First-principles data

We ran AMSET without the carriers' screening of phonons (r2SCAN's bands fitted to HSE06's, with spin-orbit coupling) on chalcopyrite copper aluminum ditelluride and found that its Seebeck coefficient with 10¹⁹ electrons per cm³ at 600 K by AMSET is -342 μV/K, its rate at which polar phonons scatter electrons in the pure crystal at 600 K is 32.1 per ps and its share of polar phonons in the pure crystal's scattering of electrons at 600 K is 86 %.
We ran DFT (r2SCAN) on Er$_{5}$Rh$_{2}$O$_{12}$ [C2/m] and found that its volume is 12.7 Å³ per atom.
When antiperovskite tetramanganese nitride is calculated with DFT (r2SCAN), the magnetisation with spins free to turn is 0.00 T and the lead of the lowest order, collinear or not, over parallel spins is 218 meV per magnetic atom.
We ran DFT (r2SCAN) on Ba$_{5}$LaO$_{6}$ [C2/m] and found that its bulk modulus is 81 GPa.